First-principles data

a-SiAlON (21.7 at.% Si, 17.7 at.% Al, 41.8 at.% O and 18.8 at.% N) | r2SCAN (remark: a learned potential made the glass) | ε$_{s}$ 7.62
amorphous aluminum yttrium oxide (Al$_{0.75}$Y$_{0.25}$O$_{1.5}$) | r2SCAN (remark: a learned potential made the glass) | ε$_{s}$ 11.3
amorphous Ge31Sb14Se55 | r2SCAN (remark: a learned potential made the glass) | ε$_{s}$ 20.6
amorphous tantalum lanthanum aluminum oxide (La/(Ta+La+Al) = 0.32, Al/(Ta+La+Al) = 0.11) | r2SCAN (remark: a learned potential made the glass) | ε$_{s}$ 19.1